DFT results

aluminum at the Σ5 (210)[001] symmetric tilt grain boundary in bcc tungsten (solute at its minimum-energy site, area per solute 0.90 nm²) was studied in r²SCAN, where its shortest Al-W distance from the solute equals 2.52 Å, its Bader charge of the Al solute equals 1.72 e and its Voronoi volume of the Al solute equals 15.2 Å³.